First-principles data

compound; symmetry; system; functional; remark; result
amorphous indium gallium zinc oxide with an atomic ratio of In:Ga:Zn = 2:1:1; -; "O atom (bonded to 2 In and 1 Ga; 3.18 Å from the defect) at an O vacancy (charge +2; the missing O was bonded to 1 In, 1 Ga and 1 Zn; nearest metals Ga at 2.1 Å, Zn at 2.1 Å, In at 2.3 Å, In at 3.7 Å and In at 3.8 Å)"; r²SCAN; "such values missed their lab check; a learned potential made the glass"; "¹⁷O C_Q 5.69 MHz; electric field gradient asymmetry parameter 0.32"
amorphous InGaZnO4; -; "Zn atom (bonded to 5 O; 3.44 Å from the defect) at interstitial H (charge -1; as H on metal; nearest metals Zn at 1.7 Å, Ga at 1.9 Å, In at 3.0 Å, In at 3.3 Å and Zn at 3.4 Å)"; LAK on r2SCAN geometries; "such values missed their lab check; a learned potential made the glass; usually not the lowest form at this charge"; ⁶⁷Zn quadrupolar coupling constant C_Q 21.8 MHz
gaseous Ti(OH); -; -; PBE0-D3(BJ); a ground state's spin is unsure; "d(Ti-O), centre to ligand 1.833 Å; q(Ti) of the central atom, IAO 0.50 e; Bader charge of the central Ti atom 0.70 e"
diamond cubic Si; Fd-3m; interstitial Nb, in its lowest form at each charge; r²SCAN; the spin is unsure; "lowest eigenvalue of the elastic dipole tensor in charge state +1, with the Fermi level at the VBM (positive for lattice expansion) 5.8 eV; intermediate principal component of the defect elastic dipole in charge state +1, Fermi energy at the valence-band maximum, positive for a defect that expands the host 5.8 eV; most positive principal value of the elastic dipole tensor for charge state +1, Fermi level pinned at the VBM (positive for an expansive defect) 6.1 eV"
Co; P63/mmc; cleavage through a sheet of Te on Co sites in the (0001) plane, 4.78 Te per nm² or 1 per 4 primitive cells of the plane, neutral cell, cut between atomic planes 1.98 Å apart, with Te in the crystal before cleaving; GGA-PBEsol; -; "partial charge on tellurium from Bader analysis 0.16 e; minimum Te-Co distance 2.457 Å; Te site moment, m(Te) 0.05 μB; sheet-normal dilatation 0.22 Å"
gaseous Si(nPr)Cl2; -; name: dichloro(propyl)silicon; binary-encounter-Bethe (BEB) theory on Hartree-Fock orbitals with an ωB97M-V threshold; not checked against measurements; "total electron impact ionisation cross-section at 70 eV 16.9 Å²; total electron impact ionisation cross-section at 100 eV 16.3 Å²; total electron impact ionisation cross-section at 200 eV 12.7 Å²; total electron impact ionisation cross-section at 500 eV 7.28 Å²; total electron impact ionisation cross-section at 1000 eV 4.37 Å²"
Br-loss channel forming GeBr2⁻ in DEA to gaseous GeBr3; -; -; ωB97M-V//ωB97X-D3(BJ); not checked against measurements; thermochemical threshold E_th(0 K) -0.24 eV
amorphous Al2O3 with 7.2 OH per nm²; -; "reaction [C6H6N]* + Mo(cht)(CO)3 → [C6H6N]Mo(cht)(CO)2* + CO (Mo(cht)(CO)3 = tricarbonyl(cycloheptatriene)molybdenum) at a full inhibitor layer of aniline (bound by aniline + OH* → C6H6N* + H2O; 4.5 per nm²), 1.11 nm² cell, gas at 10 Pa"; transition-state theory on r2SCAN+rVV10; "not checked against measurements; from a constrained structure, not a true saddle; one patch of a glass that a learned potential made; the final products' energy is unknown; the slab has a lower form; with estimated vibrations"; "log10 of the net turnover frequency in s⁻¹ at 150 °C, neglecting competing reactions -65.0; log10 of the net turnover frequency in s⁻¹ at 250 °C, neglecting competing reactions -53.0; log10 of the net turnover frequency in s⁻¹ at 350 °C, neglecting competing reactions -44.8"